r2SCAN gives the (301) surface plane of Ra₃GeO₅ in I4/mcm (remark: may be polar) a surface energy of 0.8 J/m2.
r2SCAN gives the (211) surface plane of VBaO₃ in Pm3̄m a surface energy of 0.5 J/m2.
r2SCAN+rVV10 predicts that the (001) surface of AgHg2InS4 in I-42m has a surface energy of 0.3 J/m2.
r2SCAN predicts that the (131) surface plane of NiYGe₂ in Cmcm (no spin) has a surface energy of 1.1 J/m2.
r2SCAN predicts that the (111) surface of L12 CrPt3 in Pm-3m has a surface energy of 1.9 J/m2.
r2SCAN gives the (201) surface plane of Ni₃ScSi₂ in C2/m a surface energy of 2.0 J/m2.
r2SCAN predicts that the (121) surface plane of RuNiSc in Imma (no spin) has a surface energy of 2.3 J/m2.
r2SCAN+U gives the (111) surface plane of MnCa₂F₆ in P4₂/mnm a surface energy of 0.6 J/m2.
r2SCAN+rVV10 predicts that the (101) surface of SbSeI in Pnma has a surface energy of 0.2 J/m2.
r2SCAN+rVV10 predicts that the (011) surface plane of P₄S₄ in P2₁/c has a surface energy of 0.2 J/m2.
r2SCAN gives the (21-32) surface of Ti3MoAl2 in P-3m1 a surface energy of 2.5 J/m2.
r2SCAN gives the (11̄2) surface plane of Au₉Si₂O₁₁N in P1 a surface energy of 0.3 J/m2.
r2SCAN predicts that the (100) surface plane of Zn₂PdBa₃ in Pnma has a surface energy of 0.4 J/m2.
r2SCAN predicts that the (001) surface of AgAlSnS4 in P4322 has a surface energy of 0.5 J/m2.
r2SCAN gives the (111̄) surface plane of Ga₇PdFe₈Te₈O₄₈ in C2 a surface energy of 1.0 J/m2.
r2SCAN gives the (101) surface plane of CePbN in P4/nmm (remark: perhaps lowered by a distortion) a surface energy of 0.8 J/m2.
r2SCAN gives the (103) surface plane of Ti₆ON₂ in Pnnm a surface energy of 2.5 J/m2.
r2SCAN predicts that the (10-10) surface of Zr2GeTe in P63/mmc has a surface energy of 1.1 J/m2.
r2SCAN predicts that the (105) surface plane of Ni₄Ca₃Ge₄ in Immm (no spin) has a surface energy of 1.1 J/m2.
r2SCAN+rVV10 predicts that the (011) surface of Rb3(SeH)Se in P21/c has a surface energy of 0.2 J/m2.
r2SCAN predicts that the (102) surface plane of Pt₂MnTa in I4/mmm has a surface energy of 2.4 J/m2.
r2SCAN+rVV10 gives the (111) surface of double perovskite Ba2MgWO6 in Fm-3m a surface energy of 1.5 J/m2.
r2SCAN gives the (111) surface plane of Ni₃La₃Si₇ in Amm2 (no spin) a surface energy of 1.3 J/m2.
r2SCAN predicts that the (111̄) surface plane of MgCaSrSi₂O₇ in P2₁ has a surface energy of 1.2 J/m2.